Crystal; Case; Theory; Remark; N site-projected magnetic moment inside the PAW augmentation sphere, defect charge +4 [μ_B]; N site-projected magnetic moment inside the PAW augmentation sphere, defect charge +2 [μ_B]; N site-projected magnetic moment inside the PAW augmentation sphere, defect charge 0 [μ_B]
trigonal yttrium oxyfluoride; N-for-O substitution; r2SCAN meta-GGA; this charge state isn't settled; 0.42; 0.47; 0.53